DFT results

SevenNet-0 (machine-learned potential) predicts that IrRuO4 [Pmn2_1, orthorhombic] ((001) in-plane biaxial strain of +2.4%, no out-of-plane cell relaxation) has an energy relative to the unstrained cell of 21.80 meV/atom and a mean in-plane stress, positive in tension of 12.67 GPa. PET-OMat-S (machine-learned potential) predicts that Sc3IrZn2 [I4/mmm] (+2% biaxial strain in the (001) plane) has an energy relative to the unstrained cell of 6.154 meV/atom and a mean in-plane stress, positive in tension of 2.751 GPa. DFT (PBEsol) predicts that Co5Pd [P4/mmm] (+3% biaxial strain in the (110) plane, other dimensions held) (remark: doubtful) has an energy relative to the unstrained cell of 28.05 meV/atom. r2SCAN meta-GGA predicts that B7As3Sb4 [R3] (-3.6% biaxial strain in the (0001) plane) (remark: doubtful: two programs disagree under PBEsol) has an energy relative to the unstrained cell of 44.60 meV/atom. MACE-MPA-0 (machine-learned potential) gives LaCN2Cl [P2_1/m, monoclinic] (ε_biax = -1.2% in the (001) plane) an energy relative to the unstrained cell of 3.327 meV/atom and a mean in-plane stress, positive in tension of -2.805 GPa. PET-OMat-S (machine-learned potential) gives SnGaCuSe4 [I-4, tetragonal] (ε_biax = +2% in the (001) plane) an energy relative to the unstrained cell of 2.672 meV/atom and a mean in-plane stress, positive in tension of 0.815 GPa. r2SCAN meta-GGA gives layered perovskite Nb2Sr2O7 [Cmc2_1, orthorhombic] (-3% [100] uniaxial strain) (remark: doubtful) an energy relative to the unstrained cell of 8.396 meV/atom. r2SCAN meta-GGA predicts that ordered Hf0.5Zr0.5PtPd2 [P4/mmm, tetragonal] (ε_biax = -0.8% in the (110) plane) has an energy relative to the unstrained cell of 2.001 meV/atom and a mean in-plane stress, positive in tension of -2.550 GPa. PET-OMat-S (machine-learned potential) gives Fe9PdPt2 [P4/mmm, tetragonal] (-1.5% axial strain along [001] at fixed cross-section) an energy relative to the unstrained cell of 1.174 meV/atom and a uniaxial stress, positive in tension of -1.955 GPa. CHGNet 0.3.0+D3(BJ) (machine-learned potential) gives CuCNS [P63mc] (-4.5% uniaxial strain along [11-20]) an energy relative to the unstrained cell of -7.983 meV/atom and a uniaxial stress, positive in tension of -0.021 GPa. r2SCAN meta-GGA predicts that Na5HF4 [C2/m] (+1% biaxial strain in the (010) plane, other dimensions held) has an energy relative to the unstrained cell of 0.638 meV/atom and a mean in-plane stress, positive in tension of 1.105 GPa. r2SCAN+rVV10 gives SnC2O4 [C2/c, monoclinic] ((001) in-plane biaxial strain of -1.5%, no out-of-plane cell relaxation) an energy relative to the unstrained cell of 1.931 meV/atom and a mean in-plane stress, positive in tension of -1.073 GPa.